Compound; System; Method; Remark; Quadrupole coupling C_Q of ¹⁷O [MHz]; Field-gradient asymmetry η
amorphous InGaZnO4 of low density (5.53 g/cm³); "O atom (bonded to 5 Zn; 3.52 Å from the defect) at an O vacancy (charge 0; the missing O was bonded to 1 In, 2 Ga and 1 Zn; nearest metals Ga at 1.7 Å, Zn at 1.8 Å, In at 2.4 Å, Ga at 2.5 Å and Ga at 3.4 Å)"; r2SCAN; "such values missed their lab check; a learned potential made the glass"; 2.48; 0.84